First-principles data

crystal	space group	case	theory	remark	result
Ga4NP2As	Cm	+1.2% biaxial strain in the (001) plane	r²SCAN	-	maximum first-shell bond length around phosphorus 2.395 angstrom; ε⊥ (normal to the (001) plane) -0.902 %
Al3 Ga2 N3 P2	#160	external pressure of 7.5 GPa	WC	-	calculated Eg 0.0 eV
Al8Sb5As3	R3	-	AM05	-	E_mix (ref. AlAs and AlSb, both Pa-3) 23.89 meV per atom
Ge7S5SeTe	R3m	-	r²SCAN	doubtful: it relaxed to a cell whose proportions differ from the given one's by over 8%	atomic volume 23 A^3/atom
Cu1 Ge1 S4 Tl1	#82	same cell size and shape as CuInGeS4	r²SCAN	doubtful	direction-averaged optical dielectric constant 8.980; long-wavelength refractive index n∞ averaged over polarisation directions 2.997
Cu2 La1 Ni1	#160	-	HSE06	-	calculated Eg 0.0 eV
Rb4Li2BiSb	Amm2	-	HSE12	without LO-TO splitting	ω_max(Γ) 429 cm⁻¹
Se3 V2	#167	-	LDA	not the ground state; doubtful: it includes the strain energy of another functional's geometry	formation energy -0.7 eV atom⁻¹
Hg1 La2 Pt2	#71	same cell size and shape as La2Pt2Zn	WC	-	density of states N(E) averaged over approximately EF ± 0.2 eV 0.697 states/eV per atom
TaV2Si6	C222	-	TPSS	-	calculated Eg 0.0 eV
Mg3BiClI2	Pm	-	HSE06	-	average electron effective mass 0.23 m0
Mn2FeCoHfZrSi4	P2	-	PBEsol+DMFT	-	largest long-lived d-shell local moment in the paramagnetic state 2.354 μ_B; instantaneous d-shell moment (maximum over sites) 2.796 μ_B
MoW3	P4/mmm	-	LDA	-	calculated Eg 0.0 eV
Mo1 S2 Se6 Ti2 W1	#25	-	HISS+SOC	-	density of states N(E) averaged over approximately EF ± 0.4 eV 0.230 states/eV per atom
Cl6 Pb2 Rb1 Tl1	#146	-	LAK	-	orientationally averaged effective hole mass (harmonic average) 0.474 m0
Al1 Ga1 Sb2	#160	+2.4% biaxial strain parallel to (0001), zero out-of-plane strain	PBEsol	-	energy relative to the unstrained structure 11.60 meV per atom; average in-plane normal stress (+ tensile, − compressive) 2.761 GPa
Al1 As1 Si1	#8	-	r²SCAN	-	atomic volume 22 A^3/atom
Mo2 Re1 S1 Se5	#8	-2.4% biaxial strain parallel to (001), zero out-of-plane strain	HISS+SOC	-	density of states N(E) averaged over approximately EF ± 0.2 eV 0.346 states/eV per atom
C1 In1 Mo2	#160	-	PBEsol	-	orientation-averaged ρλ product 10.81 10⁻¹⁶ Ω m²; resistivity–mean free path product in the basal plane 8.800 10⁻¹⁶ Ω m²; bulk resistivity × MFP, c direction 19.91 10⁻¹⁶ Ω m²; isotropic Poisson ratio (VRH) 0.274; longitudinal acoustic velocity (polycrystalline average) 5.901 km/s; shear sound speed (polycrystalline) 3.291 km/s
Na2PbSnCl6	R3	-	r²SCAN	-	εs 17
Ba1 Ir1 Rh1 Si2	#119	-	r²SCAN	-	formation energy -0.9 eV atom⁻¹
Al2 Mn3 Nb1	#123	-	PBEsol+DMFT	-	largest long-lived d-shell local moment in the paramagnetic state 2.980 μ_B; instantaneous d-shell moment (maximum over sites) 3.246 μ_B
Bi1 O6 Sc1 Sr2	#87	-	r2SCAN+D3(BJ)	-	calculated Eg^dir 2.660 eV
Au2 Ba1 Bi2 Ca1	#164	-	PET-MAD-S 1.6 (machine-learned potential)	-	elastic constant C44 21.43 GPa; isotropic Poisson ratio (VRH) 0.287; longitudinal acoustic velocity (polycrystalline average) 2.915 km/s; shear sound speed (polycrystalline) 1.594 km/s; Debye temperature from elastic constants 170.5 K
LiInSb	P-3m1	-	B1WC	-	calculated Eg^dir 0.446 eV
At2 Cl2 Cs2 Pb1	#139	uniaxially strained by +2% along [110], zero transverse strain	PBEsol	-	lowest zone-center optical phonon frequency (negative if imaginary) 18.65 cm⁻¹; direction-averaged optical dielectric constant 4.062; long-wavelength refractive index n∞ averaged over polarisation directions 2.015
In1 N2 Sc1	#156	-3% axial strain in the [1-100] direction	HSE06	-	calculated Eg 2.3 eV
Ge4 S5 Te3	#156	-	r2SCAN+rVV10	-	formation energy -0.1 eV atom⁻¹
Hf1 Ti1 Zn1	#129	-	HSE06	doubtful: it relaxed to a cell whose proportions differ from the given one's by over 8%; without LO-TO splitting	ω_max(Γ) 295 cm⁻¹
Ba1 Rb1 Sb1	#194	-	PBEsol	without LO-TO splitting	ω_max(Γ) 135 cm⁻¹
Co1 N1 Zn3	#123	-	SevenNet-0 (machine-learned potential)	-	bulk modulus B0 121 GPa
Lu2 O2 Pt1	#139	-	SevenNet-l3i5 (machine-learned potential)	-	elastic constant C44 14.82 GPa; isotropic Poisson ratio (VRH) 0.336; longitudinal acoustic velocity (polycrystalline average) 3.205 km/s; shear sound speed (polycrystalline) 1.595 km/s; Debye temperature from elastic constants 210.3 K